[r²SCAN with HSE06 band edges] orthorhombic Sr2LaGaO5 (space group Fmmm), strontium vacancy defect (Vac_Sr), 8f (0.25, 0.25, 0.25) (remark: further charges may be stable): ZPL of the conduction-band-to-defect transition (initial charge state -1) = 4.08 eV, relaxation energy for electron capture in charge state -1 = 1.28 eV, mean phonon energy of the q → q − 1 electron-capture transition with q = -1 = 36 meV, lower bound on the electron–phonon coupling strength (Huang–Rhys S) for electron capture at defect charge -1 = 35.2, classical electron capture barrier for charge state -1 = 1.53 eV, emission peak energy for radiative electron capture in charge state -1 = 2.80 eV
[r²SCAN+rVV10 with HSE06 band edges] cubic Au3NbTe4 (space group P-43m), tellurium vacancy defect (Vac_Te): ZPL (h⁺ capture at q = -1) = 0.92 eV, structural relaxation energy after a defect of charge -1 captures a hole = 0.10 eV, mean phonon energy of the q → q + 1 hole-capture transition with q = -1 = 14 meV, lower bound to the Huang-Rhys S factor for hole capture at a centre in charge state -1 = 7.1, classical barrier height Eb for nonradiative h⁺ capture at q = -1 = 1.68 eV, luminescence band maximum for radiative capture of a hole by the defect with charge -1 = 0.82 eV